First-principles data

With r2SCAN+SOC, we obtain for Cr5MnTa6 (Immm, no. 71) an electronic density of states near the Fermi level (within about 0.4 eV) of 0.954 states/eV per atom.
Calculations on a cadmium substitutional on tin (CdSn) in Cu4SnZn (F-43m, no. 216) (substituted fraction x = 1/4) with r²SCAN yield an electronic density of states near the Fermi level (within about 0.4 eV) of 0.340 states/eV per atom.
With BEEF-vdW, we obtain for a neutral tantalum vacancy (VTa) (next to 12 Pd) in Au2Pd7Ta3 (I4/mmm, no. 139) (calculated in a cell of 24 atoms) an electronic density of states near the Fermi level (within about 0.4 eV) of 0.557 states/eV per atom.
With GGA-PBEsol, we obtain for a platinum substitutional on nickel (PtNi) (next to 10 Cu and 2 Ni) in Cu7Ni5 (C2/m, no. 12) (substituted fraction x = 1/15) an electronic density of states near the Fermi level (within about 0.4 eV) of 1.152 states/eV per atom, a spin polarisation in the vicinity of the Fermi level of -4.93 % and a max. atomic spin moment ms of 0.074 Bohr magnetons.
Calculations on HfZrTa2Te8 (P-3m1) with HISS yield an electronic density of states near the Fermi level (within about 0.4 eV) of 0.340 states/eV per atom.
With rVV10, we obtain for S8Ta2VW (Pmm2, no. 25) an electronic density of states near the Fermi level (within about 0.4 eV) of 0.425 states/eV per atom, a spin polarisation in the vicinity of the Fermi level of -13.23 % and a max. atomic spin moment ms of 1.096 Bohr magnetons.
Calculations on AlCdPTi6 (P-62c, no. 190) with rMS-RPBEl yield an electronic density of states near the Fermi level (within about 0.4 eV) of 1.083 states/eV per atom and an excess enthalpy over a mechanical mixture of P-62m Ti6Cd2P and P-62m Ti6Al2P of 11.08 meV per atom.
Calculations on an iridium substitutional on rhodium (IrRh) (next to 6 Al and 3 U) in AlRhU (P-62m, no. 189) (substituted fraction x = 1/9) with GGA-PBEsol yield an electronic density of states near the Fermi level (within about 0.4 eV) of 1.713 states/eV per atom, a spin polarisation in the vicinity of the Fermi level of 51.56 %, a M_tot per cell of 16.11 Bohr magnetons and a max. atomic spin moment ms of 1.575 Bohr magnetons.
With GAM, we obtain for a neutral Ge-on-Zn antisite (5-fold site) in Sr2Zn3SnGe4 (P-4m2) (30-atom cell) an electronic density of states near the Fermi level (within about 0.4 eV) of 0.299 states/eV per atom.
With HSE06+D3(BJ), we obtain for a boron substitutional on selenium (BSe) in a sheet of ordered PdTeSe0.5S0.5 (substituted fraction x = 1/4) an electronic density of states near the Fermi level (within about 0.4 eV) of 0.310 states/eV per atom.
With r2SCAN+rVV10, we obtain for a silver substitutional on iridium (AgIr) (4-fold site) in CuIr3La2P4 (C222, no. 21) (substituted fraction x = 1/9) an electronic density of states near the Fermi level (within about 0.4 eV) of 0.334 states/eV per atom.
Calculations on Nb substituting for Ta in Ta2RuCo5 (Cmmm) (1 in 8) with HSE yield an electronic density of states near the Fermi level (within about 0.4 eV) of 0.329 states/eV per atom.
Calculations on a neutral Mg-on-Pd antisite (site 1 of 3) in Mg2Pd3Sn2 (R3m) (28-atom cell) with GGA-PBEsol yield an electronic density of states near the Fermi level (within about 0.4 eV) of 0.379 states/eV per atom.
With r²SCAN, we obtain for a vanadium substitutional on tantalum (site 4 of 4) in MoS10Ta4 (R3m, no. 160) (8.33% V doping) (remark: doubtful) an electronic density of states near the Fermi level (within about 0.4 eV) of 0.424 states/eV per atom, a spin polarisation in the vicinity of the Fermi level of -4.37 % and a M_tot per cell of 2.899 Bohr magnetons.
Calculations on Cr2Nb3Ta2TiW8 (Pm, no. 6) with GGA-PBEsol yield an electronic density of states near the Fermi level (within about 0.4 eV) of 0.733 states/eV per atom, a highest zone-center phonon frequency of the computed cell of 289.1 cm^-1 and an excess enthalpy over a mechanical mixture of R-3m TaNb2W4Cr and R-3m TaTi2W4Cr of -3.032 meV per atom.
Calculations on N substituting for C (site 3 of 3) in Hf4NbC5 (R-3m) (1 in 20) with GGA-PBEsol yield an electronic density of states near the Fermi level (within about 0.4 eV) of 0.218 states/eV per atom.